Computed values

compound  symmetry  case  theory  remark  result
YPt2  Fd-3m  r2SCAN structure  PBEsol + Boltzmann transport with a constant mean free path  the same calculation in r2SCAN missed its lab check  apparent carrier density 1/(e·abs(⟨R$_{H}$⟩)) at 295 K 2.38 ×10²² cm⁻³; μ$_{H}$/λ at 295 K (mean free path λ in nm) 1.55 cm2/V·s
H interstitial in amorphous In-Ga-Zn-O (In:Ga:Zn = 2:1:3)  -  162-atom model no. 6  r2SCAN  a learned potential made the glass; the activation energy is too high, to judge by measurements  E$_{m}$ (long-range, from the deepest site), q = +1 1.42 eV
amorphous InGaZnO$_{4}$  -  Ga atom (bonded to 5 O; 3.60 Å from the defect) at an O vacancy (charge 0; the missing O was bonded to 2 In, 1 Ga and 1 Zn; nearest metals In at 2.1 Å, Zn at 2.2 Å, In at 2.3 Å, Ga at 2.4 Å and Zn at 3.3 Å)  LAK on r²SCAN geometries  such values missed their lab check; a learned potential made the glass  quadrupole interaction constant C_Q of the ⁷¹Ga nucleus -16.4 MHz
gaseous GaBr3(PMe3)  -  name: tribromo(trimethylphosphine)gallium  ωB97X-D3(BJ)  -  Hirshfeld charge on Ga 0.27 e; Hirshfeld charge q(Br) per atom -0.24 e; Hirshfeld charge on the trimethylphosphine ligand 0.45 e
α-cristobalite SiO$_{2}$(101) surface with 4.9 single silanols/nm²  -  etch step (*O)3Sn(OH) + HF(g) + H2O(g) → (*O)3SnF + H2O(g) + H2O(g) (HF replacing OH, with H2O as the proton's relay; Sn in place of the reacting Si atom), simulation box with 1.63 nm² in-plane area  rev-vdW-DF2//r²SCAN+rVV10  r2SCAN+rVV10 missed its lab check on barriers; a barrierless path may exist; a higher saddle may lie on the way; a lower adsorbed state, with the proton already passed, may exist; the saddle covers only a later part of the step  E$_{a}$ (from the adsorbed state) 0.31 eV; largest forward energy span between any two states of the reaction profile, including desorption 1.47 eV
Ti$_{5}$Si$_{3}$  No. 193  interstitial Ti, with one silicon atom dislodged from its original site  PBEsol + defect scattering theory  not checked against measurements; only the initial slope, as a whole at.% may add far less; less reliable, as a host atom has left its site  Tr(Δρ$_{0}$)/(3c) (c → 0) 116 μΩ cm per at.%
zinc blende AlN co-doped with 8.33% Mg and 4.17% Ta on the cation sites  -  no applied stress, one SQS realization with cell contents Al$_{42}$Mg$_{4}$Ta$_{2}$N$_{48}$  r²SCAN+rVV10  -  effective coordination number (ECN) of Al 3.9; average bond length of Al 1.893 angstrom; effective coordination number (ECN) of Ta 4.0; average bond length of Ta 1.939 angstrom; effective coordination number (ECN) of Mg 3.9; average bond length of Mg 2.039 angstrom
hydroxylated monoclinic HfO$_{2}$($\bar{1}$11) with terminal and bridging OH densities of 2.3 and 2.3 nm⁻² respectively  -  band of the O-H stretch of hydrogen-bonded OH bonded to two Hf (one mode per cell) at the reacting site after the step O-H* + SiMe3(NMe2) → O-SiMe3* + HNMe2, computational cell 1.3 nm² in area  PBEsol  not checked against measurements; the product may have lower forms  surface-normal component of the infrared intensity per cell 29 km/mol
gaseous Sn(OH)(OiPr)⁻  -  doublet, anion of: hydroxo(isopropoxo)tin  ωB97X-D3(BJ)  -  shortest central atom–ligand distance d(Sn–O) 2.070 angstrom; largest Sn–O separation between centre and ligand 2.082 angstrom; bond angle ∠(O–Sn–O) 93 °
4H-SiC  P63mc  Cl on C's site next to interstitial H, 4H polytype, charge 0, on the C site with 4 Si at 1.88 to 1.90 Å, atom: C with 4 Si at 1.83 to 1.91 Å, 3.1 Å from the defect  r2SCAN  -  ground-state q$_{Bader}$(C) -2.74 e; C Bader charge variation ΔQ with respect to the perfect lattice -0.01 e
PhSH adsorbed on TiN(111), with a full layer of O in the places of the next N  -  1.08 intact molecules per nm²  r²SCAN+rVV10  an idealized termination  adsorbate net charge from Bader analysis 0.10 e; ΔΦ$_{ads}$ -0.26 eV
otherwise H-covered Si(001)-2×1  -  reaction CH3* + H* → CH4(g) (recombinative desorption) at neighbouring atoms of two dimers in one row (Si-CH3 and Ge-H), 2.36 nm² cell  r²SCAN+rVV10  -  transition-state interatomic distance of the C–H bond made in the reaction 1.36 angstrom; transition-state interatomic distance of the Si–C bond broken in the reaction 2.12 angstrom; transition-state interatomic distance of the Ge–H bond broken in the reaction 1.98 angstrom; lower bound on the imaginary frequency of the transition state 1174 cm-1
adlayer of PhMe on Mo(110)  -  slab area 1.12 × 10⁻¹⁴ cm² per cell  RPBE//rev-vdW-DF2  not checked against measurements; a forced packing, past saturation  mean energy of adsorption per adsorbed species at 3.6 nm⁻² (more negative = stronger binding, zero = unbound) 1.09 eV
amorphous In-Ga-Zn oxide (In:Ga:Zn = 4:2:3)  -  O atom (bonded to 2 In and 2 Ga at 1.92 to 2.39 Å), defect-free, quenched sample 4  r2SCAN  such values missed their lab check; a learned potential made the glass  oxygen-17 quadrupolar coupling C_Q 2.39 MHz; quadrupolar asymmetry parameter η$_{Q}$ 0.49
RhAl  Pm-3m  N migration by the interstitial mechanism  RPBE + harmonic transition-state theory on rescaled r²SCAN geometries and vibrations  not checked against measurements; most of the impurity would be trapped at vacancies, so a measured diffusivity would be lower  base-10 logarithm of the diffusivity D (m²/s) at 100 °C -8.5; base-10 logarithm of the diffusivity D (m²/s) at 400 °C -7.8; base-10 logarithm of the diffusivity D (m²/s) at 800 °C -7.5; Arrhenius activation energy E$_{a}$ of diffusion at 400 °C 0.11 eV; log10 of the diffusion pre-exponential factor D$_{0}$ (m²/s) at 400 °C -7.0
gas-phase reaction Cu(NEt2) → Cu(NHEt) + C2H4  -  -  r²SCAN-D4//PBE0-D3(BJ)  not checked against measurements  reaction enthalpy change, ΔH$_{rxn}$ (298 K) 88.6 kJ/mol